Simulation summary

According to r²SCANh, Al2LaO6Y [P-3m1] has a theoretical smallest direct gap of 5.093 eV. At the DFT-PBE level, ordered Ge0.5Si0.5O2 [Cmmm] (uniaxial strain ε = +0.8% along [100]) shows an electron effective mass of 0.34 m₀. At the DFT-r2SCAN level, Si2Ta [P6/mmm] (remark: doubtful: it includes the strain energy of another functional's geometry) shows a total-energy difference E − E_P6222 of 530.0 meV/atom. According to SevenNet-0 (machine-learned potential), Ba3BiCa3InO2 [P-4m2] has a ΔE_f of -1.49 eV/atom.